First-principles data

crystal; symmetry; case; method; remark; energy of formation [eV/atom]; experimental value
orthorhombic GeZr₂TiO₈; Cmm2; -; vdW-DF-cx; doubtful: it includes the strain energy of another functional's geometry; -3.00; -
orthorhombic In₃B₂As₅; Imm2; -; DFT-HSE06; -; -0.03; -
tetragonal ScNbO₄; I4₁/a; -; DFT-r2SCAN; -; -3.34; -
cubic Ni₄Mg₃In₅; P4̄3m; -; r²SCAN+rVV10; -; -0.11; -
TaCrC; P3m1; -; DFT-HSE06; -; 0.03; -
trigonal TaWS₃Se; P3m1; -; r²SCAN+D3(BJ); -; -1.01; -
tetragonal Cd₂Zn₂SeTe₃; P4̄m2; -; DFT (LDA); -; -0.40; -
orthorhombic Ti₃SnO₈; Immm; -; r²SCAN+D3(BJ); -; -2.96; -
trigonal RbCsPtC₂; P3m1; -; rSCAN; -; -0.17; -
Ba2IrCu; R3m; -; DFT-PBEsol; -; -0.12; -
rhombohedral NaAlS₂; R3m; -; PET-OMat-S (machine-learned potential); -; -1.16; -
monoclinic La₂AgF₈; C2/m; -; DFT-r2SCAN; -; -3.50; -
SnGe7Si4; P3m1; -; WC; -; 0.07; -
orthorhombic InGaMgO₄; Imma; -; DFT-PBEsol; -; -2.04; -
orthorhombic CaTiN₂; Pmmn; -; DFT-PBEsol; -; -1.56; -
rhombohedral NaLaLi₂Cl₆; R3; -; rev-vdW-DF2; -; -2.20; -
AuCu2In; I-4m2; -; DFT-r2SCAN; -; -0.06; -
hexagonal Ru₄SnN₂O; P6̄m2; -; DFT-r2SCAN; -; 0.27; -
rhombohedral Co₂NiGe₂; R3m; -; optPBE-vdW; -; -0.05; -
hexagonal MgO; P6₃/m; -; GAM; -; -2.18; MgO (Fm-3m): formation enthalpy = -602 kJ/mol (298 K)
orthorhombic Ca₂Rh₂Hg; Immm; -; OFR2; -; -0.39; -
rhombohedral Al₅P₃NSb; R3m; -; DFT-r2SCAN; -; -0.50; -
hexagonal Ti₃ZnN; P6₃/mmc; -; DFT-HSE06; -; -0.87; -
tetragonal FeCo₂Pt; P4/mmm; -; mBEEF; -; -0.26; -
Ba2Co3IrCu2; Pm; -; DFT-r2SCAN; -; 0.06; -
monoclinic Ag₂GeSeTe; P2₁/m; -; LAK; doubtful: it includes the strain energy of another functional's geometry; -0.04; -
scheelite-type BaWO4; I41/a; started as C2/c; DFT-PBEsol; -; -2.70; formation enthalpy = -407.7 kcal/mol (298 K)
cubic HfPdAgGa; F4̄3m; -; DFT (LDA); doubtful: it includes the strain energy of another functional's geometry; -0.44; -
rhombohedral SrCdNBr; R3̄m; -; DFT-r2SCAN; -; -0.89; -
Ca2Mg2Au4AlGa; C222; -; DFT-PBEsol; -; -0.61; -
cubic ZrPtIn; F4̄3m; -; DFT (LDA); -; -0.76; -
rhombohedral YInO₃; R3c; -; DFT (LDA); doubtful: it includes the strain energy of another functional's geometry; -2.88; -